Computed values

[B3LYP-D4/C-PCM] the transition state in the aqueous cleavage of the Sc-N bond of Sc(OH)F(H2O)-NHSc(OH)2(H2O) (a cluster model of ScN) by acid hydrolysis with H3O⁺, 3 further explicit waters, etchant at 1 mol/L, hydrolysis; at this point: Sc-N breaks and H transfer: scandium–nitrogen separation along the bond to the leaving group = 2.881 Å, magnitude of the imaginary vibrational frequency = 142 cm-1
[ωB97X-D3(BJ)] gas-phase silylation Sc(Me-amd)Cp2 + SiH4 → Sc(SiH3)Cp2 + HMe-amd, HMe-amd: N,N'-dimethylacetamidine, Me-amd: N,N'-dimethylacetamidinate: length of the first reactant's scandium–nitrogen bond undergoing reaction = 2.18 Å, Mayer bond index for the Sc-N bond that reacts in the first reactant = 1.16, Hirshfeld atomic charge on scandium in reactant 1 = 0.42 e, R_H–Si (reacting bond in reactant 2) = 1.48 Å, Mayer bond order of the second reactant's reacting hydrogen–silicon bond = 0.96